{"compound": "Y2Sr3Sb4", "space_group": "P1", "method": "r2SCAN+rVV10", "theoretical Eg (direct) [eV]": 0.77}
{"compound": "Ti8Ni2SrNaN12", "space_group": "C2/m", "method": "r2SCAN meta-GGA", "volume [Å³ per atom]": 10.9}
{"compound": "ScTa3", "space_group": "C2/m", "method": "r2SCAN meta-GGA", "theoretical E_gap [eV]": 0.00}
{"compound": "Cu3CrW2", "space_group": "Pma2", "method": "r2SCAN meta-GGA", "magnetization M [Bohr magnetons per atom]": 0.00}
{"compound": "BeNiB", "space_group": "Pnma", "method": "r2SCAN meta-GGA", "theoretical E_gap [eV]": 0.00}
{"compound": "Nb4O5", "space_group": "Cmmm", "system": "(010) facet", "method": "r2SCAN meta-GGA", "WF [eV]": 3.00}
{"compound": "Y3B2", "space_group": "Immm", "method": "r2SCAN meta-GGA", "D_calc [g cm⁻³]": 4.46, "decomposition energy ΔEd (compound minus competing phases) [meV atom⁻¹]": 162, "cohesive energy [eV atom⁻¹]": 5.16, "electronic DOS g(EF) [per eV per atom]": 0.51}
{"compound": "Mo2Fe3RbO11", "space_group": "P321", "method": "r2SCAN+U", "maximum local magnetic moment [μB]": 3.85, "magnetic polarization J [T]": 0.00, "energy by which FM order is favored over the best competing order [meV per magnetic atom]": -189}
{"compound": "PtPdMn", "space_group": "Pnma", "system": "(013) facet", "method": "r2SCAN meta-GGA", "WF [eV]": 4.86}
{"compound": "Cu2GeO5", "space_group": "P-1", "method": "r2SCAN meta-GGA", "volume [Å³ per atom]": 10.3}
{"compound": "Rb4AgCuAuF11", "space_group": "P42/mmc", "method": "r2SCAN+U", "remark": "the magnetic order is undecided", "magnetization M [Bohr magnetons per atom]": 0.06}
{"compound": "α-TeO2", "space_group": "P41212", "observed": "formation enthalpy = -77.58 kcal/mol (291 K)", "method": "r2SCAN+rVV10", "ΔEf [eV atom⁻¹]": -1.12}